NbN in P-6m2, dissolved Au, rich limits set by the pure elements or spontaneous vacancies, ignoring other compounds
functional: optB86b-vdW on r2SCAN geometries
remark: the same calculation in r2SCAN missed its lab check
activation energy for Nb-vacancy-mediated diffusion at equilibrium under Nb-rich conditions, referenced to the most stable site: 5.88 eV
activation energy for Nb-vacancy-mediated diffusion at equilibrium under N-rich conditions, referenced to the most stable site: 3.21 eV

NbC in Fm-3m, dissolved Re, rich limits set by the pure elements or spontaneous vacancies, ignoring other compounds
functional: DFT-r2SCAN
remark: this method missed its lab check; this route is in doubt
activation energy for Nb-vacancy-mediated diffusion at equilibrium under Nb-rich conditions, referenced to the most stable site: 7.16 eV
activation energy for Nb-vacancy-mediated diffusion at equilibrium under C-rich conditions, referenced to the most stable site: 7.10 eV

NbSi2 (niobium disilicide) in P6222, no. 180, iridium impurity atoms dissolved, chemical potentials bounded by the elemental phases or spontaneous vacancy formation, competing compounds not considered
functional: RPBE on r2SCAN geometries
remark: the same calculation in r2SCAN missed its lab check; this route is in doubt
activation energy for Nb-vacancy-mediated diffusion at equilibrium under Nb-rich conditions, referenced to the most stable site: 8.67 eV
activation energy for Nb-vacancy-mediated diffusion at equilibrium under Si-rich conditions, referenced to the most stable site: 6.36 eV

Nb4N3 in I4/mmm, no. 139, zirconium impurity atoms dissolved, chemical potentials bounded by the elemental phases or spontaneous vacancy formation, competing compounds not considered
functional: PBEsol on r2SCAN geometries
remark: the same calculation in r2SCAN missed its lab check
activation energy for Nb-vacancy-mediated diffusion at equilibrium under Nb-rich conditions, referenced to the most stable site: 6.03 eV
activation energy for Nb-vacancy-mediated diffusion at equilibrium under N-rich conditions, referenced to the most stable site: 3.99 eV